Computed values

Crystal & System & Theory & Remark & Result \\
\hline
a-SiO2 surface, OH coverage 4.1 nm⁻² & etch step (*O)2SiF(OH) + HF(g) + H2O(g) → (*O)2SiF2 + H2O(g) + H2O(g) (HF replacing OH, with H2O as the proton's relay), Si site with initial d(Si–F) = 1.59 Å and d(Si–O) = 1.59, 1.61, 1.63 Å, 1.45 nm² supercell & HSE06-D3(BJ)//r2SCAN+rVV10 & not checked against measurements; one patch of a glass that a learned potential made; one site of one small amorphous model; the reference surface relaxed to a lower form; the surface is metastable, as it has a lower form & co-adsorption energy of both molecules before reaction (negative if bound) -1.21 eV; reaction energy (from the separated reactants to the separated products) -0.16 eV \\
β-Si3N4(0001) with 6.0 NH2 and 6.0 NH per nm² & etch step (*N)2(*NH)Si(NH2) + HF(g) + NH3(g) → (*N)2SiF(NH2)···*NH2 + NH3(g) (HF adding across the Si-N back bond (to *NH), with NH3 as the proton's relay), 1.50 nm² cell & r2SCAN+rVV10 & not checked against measurements & co-adsorption energy of both molecules before reaction (negative if bound) -1.25 eV; reaction energy (from the separated reactants to the separated products) 0.20 eV; reaction energy (from the separated reactants to the adsorbed products, before desorption) -0.13 eV; desorption energy of the gaseous product 0.32 eV \\
Si0.5Ge0.5(100)-(2×1), with one H on each dimer atom & etch step (*Si)Si(OH)3 + H2O(g) + H2O(g) → *SiH + H2O(g) + Si(OH)4(g) (H2O breaking the last Si-Si back bond, with a second H2O as the proton's relay; once the site has reacted with 2 H2O), at the Si that starts bonded to O at 1.63, O at 1.64, O at 1.65 and Si at 2.36 Å, whose 2.36 Å bond breaks, 1.22 nm² cell & r2SCAN+rVV10 & not checked against measurements; one random arrangement of the alloy & co-adsorption energy of both molecules before reaction (negative if bound) -1.04 eV \\
H-terminated Ge(111) (one H per surface Ge atom) & etch step (*Ge)3GeH + HF(g) + H2O(g) → (*Ge)2GeHF + *GeH + H2O(g) (HF breaking the Ge-Ge back bond, with H2O as the proton's relay), 1.25 nm² slab model & rev-vdW-DF2//r2SCAN+rVV10 & not checked against measurements & co-adsorption energy of both molecules before reaction (negative if bound) -0.65 eV; reaction energy (from the separated reactants to the separated products) 0.58 eV; reaction energy (from the separated reactants to the adsorbed products, before desorption) 0.31 eV; desorption energy of the gaseous product 0.27 eV \\
Si(110), with one H on each top Si atom & etch step (*Si)(*SiH)2SiF + HF(g) + HF(g) → (*SiH)2SiF2 + *SiH + HF(g) (HF breaking the Si-Si back bond, with a second HF as the proton's relay), 1.25 nm² cell & HSE06-D3(BJ)//r2SCAN+rVV10 with a ωB97M-V cluster correction & not checked against measurements & co-adsorption energy of both molecules before reaction (negative if bound) -0.64 eV; reaction energy (from the separated reactants to the separated products) -1.02 eV; reaction energy (from the separated reactants to the adsorbed products, before desorption) -1.24 eV; desorption energy of the gaseous product 0.22 eV \\